Computed values

GAM gives ordered HgSe$_{0.8}$Te$_{0.2}$ (space group R3m, no. 160) a formation energy per atom of -0.1 eV/atom.
SevenNet-l3i5 (machine-learned potential) predicts that InCdTiCl$_6$ (indium cadmium titanium chloride) (space group P312, no. 149) has a formation energy per atom of -1.3 eV/atom.
GGA-PBEsol gives the W-Co-Cu compound WCo$_2$Cu (space group I4/mmm, no. 139) a formation energy per atom of 0.0 eV/atom.
GGA-PBEsol gives CaRhO6Br (space group P312) (remark: doubtful: two programs disagree under PBEsol) a formation energy per atom of -1.0 eV/atom.
mBEEF gives MnCo2PtNi4 (space group P4/mmm) (remark: doubtful: it includes the strain energy of another functional's geometry) a formation energy per atom of -0.1 eV/atom.
MACE-MPA-0 (machine-learned potential) predicts that SiTe$_3$ (space group P4/mmm, no. 123) has a formation energy per atom of 0.2 eV/atom.
vdW-DF gives the Nb-V-Pt compound Nb$_3$VPt$_8$ (space group Immm, no. 71) (remark: doubtful: it includes the strain energy of another functional's geometry) a formation energy per atom of -0.6 eV/atom.
rev-vdW-DF2 predicts that O$_6$Sn$_2$Te (space group P$\bar{3}$1m, no. 162) has a formation energy per atom of -1.3 eV/atom.
DFT-LDA predicts that the Ta-Pd-Au compound Ta$_2$Pd$_4$Au$_3$ (space group C2/m, no. 12) (remark: doubtful: it includes the strain energy of another functional's geometry) has a formation energy per atom of -0.4 eV/atom.
GGA-PBEsol gives Rb2CsRhF6 (space group Fm-3m) a formation energy per atom of -2.3 eV/atom.
r²SCAN gives ordered In$_{0.75}$Al$_{0.25}$P$_{0.5}$Sb$_{0.5}$ (space group Cm, no. 8) a formation energy per atom of -0.3 eV/atom.
PET-MAD-S 1.6 (machine-learned potential) predicts that Br$_2$CaClNa (space group Cmcm, no. 63) has a formation energy per atom of -2.3 eV/atom.